With r2SCAN meta-GGA, we obtain for Al on Ga's site with added H near the interface of amorphous Al2O3 on β-Ga2O3(-201) (β-Ga$_2$O$_3$, d = 7.0 Å from interface 1) (remark: one site in one model; shallow levels aren't counted; its depth differs with its charge) a stable charge across the gap of β-Ga2O3 of 1 e.